When Ge1 Ir1 Pd1 (100) (space group P4/nmm) (5.8 Å film) is calculated with DFT (r2SCAN), the surface energy γ is 1.58 J/m².
We ran rev-vdW-DF2 on the (010) surface of CaPtAl (space group Pbcm) (3.8 Å film) (remark: doubtful: it includes the strain energy of another functional's geometry) and found that its surface energy γ is 1.40 J/m².
When tungsten hemiboride (101) (space group I4/mcm) (3.6 Å film) is calculated with SevenNet-0 (machine-learned potential), the surface energy γ is 3.46 J/m².
When Au1 Ga3 Rh1 (110) (space group C2/m) (13.1 Å film) is calculated with HISS (remark: doubtful: it includes the strain energy of another functional's geometry), the surface energy γ is 0.91 J/m².